Zn6SeSTe4 (I222) ((010) plane strained biaxially by -2.4%) was studied in r²SCAN, where its lowest q = 0 optical phonon frequency ν_opt (minus sign if imaginary) equals 49.85 cm-1.

Within HSE06+D3, AuPS2 (Pm) ((100) plane strained biaxially by -1%) is found to have a lowest q = 0 optical phonon frequency ν_opt (minus sign if imaginary) of 102.7 cm-1.

MnNiCu2 (I-4m2) was studied in r²SCAN, where its lowest q = 0 optical phonon frequency ν_opt (minus sign if imaginary) equals 182.4 cm-1.

Within r²SCAN, YNi2Si2 (I4/mmm) ((110) plane strained biaxially by +2%, remaining dimensions unchanged) is found to have a lowest q = 0 optical phonon frequency ν_opt (minus sign if imaginary) of 127.8 cm-1.

Al3B2P3As2 (R3m) ((0001) plane strained biaxially by -0.75%) was studied in GGA-PBEsol, where its lowest q = 0 optical phonon frequency ν_opt (minus sign if imaginary) equals 59.80 cm-1.

Within r²SCAN, W2CuPt (P4/mmm) is found to have a lowest q = 0 optical phonon frequency ν_opt (minus sign if imaginary) of 104.1 cm-1, a ρ_ab (phonon-limited, 300 K) of 21.69 μΩ·cm, a c-axis electron-phonon resistivity at room temperature of 24.76 μΩ·cm, an electron-phonon coupling parameter of 0.806 and an electron mean free path at room temperature of 4.060 nm.

Within PET-OMat-S (machine-learned potential), PtAl7 (Fm-3m) is found to have a lowest q = 0 optical phonon frequency ν_opt (minus sign if imaginary) of 44.07 cm-1.

Within HSE, YZrSn (P4/nmm) (lattice fixed to that of YZrBi) is found to have a lowest q = 0 optical phonon frequency ν_opt (minus sign if imaginary) of 83.54 cm-1.

Within HISS, WPtAu (P4/nmm) is found to have a lowest q = 0 optical phonon frequency ν_opt (minus sign if imaginary) of 36.31 cm-1.

Within r²SCAN, Al2PAs (P3m1) ((0001) plane strained biaxially by -1.2%) is found to have a lowest q = 0 optical phonon frequency ν_opt (minus sign if imaginary) of 93.30 cm-1, a direction-averaged lattice contribution to the thermal conductivity at room temperature of 63.14 W m-1 K-1, a κ_L (⊥ c, 300 K) of 69.89 W m-1 K-1, a lattice thermal conductivity κ_L along c at room temperature of 49.66 W m-1 K-1 and a mean κ_lat of the monoisotopic crystal at room temperature of 63.14 W m-1 K-1.

Within PET-OMat-S+D3(BJ) (machine-learned potential), HgZn4Se2Te3 (R3m) (uniaxial strain ε = +1.2% along [11-20]) is found to have a lowest q = 0 optical phonon frequency ν_opt (minus sign if imaginary) of 17.78 cm-1.

Pt3CuAl2 (P3m1) (lattice fixed to that of Ag3CuAl2) was studied in PET-OMat-S (machine-learned potential), where its lowest q = 0 optical phonon frequency ν_opt (minus sign if imaginary) equals 22.35 cm-1.

Within PET-MAD-S 1.6 (machine-learned potential), HfLi2 (P6/mmm) is found to have a lowest q = 0 optical phonon frequency ν_opt (minus sign if imaginary) of 160.0 cm-1.

LaBiFeAlO6 (R3) was studied in GGA-PBEsol (remark: not the ground state), where its lowest q = 0 optical phonon frequency ν_opt (minus sign if imaginary) equals 89.02 cm-1.

Within GGA-PBEsol, Ca2Cu3 (P-3m1) is found to have a lowest q = 0 optical phonon frequency ν_opt (minus sign if imaginary) of 86.21 cm-1, a ρ_ab (phonon-limited, 300 K) of 7.356 μΩ·cm, a c-axis electron-phonon resistivity at room temperature of 12.55 μΩ·cm, an electron-phonon coupling parameter of 0.212 and an electron mean free path at room temperature of 15.25 nm.

Within LDA, galena (PbS) (Fm-3m) (+2% biaxial strain in the (111) plane, other dimensions held) is found to have a lowest q = 0 optical phonon frequency ν_opt (minus sign if imaginary) of 40.47 cm-1.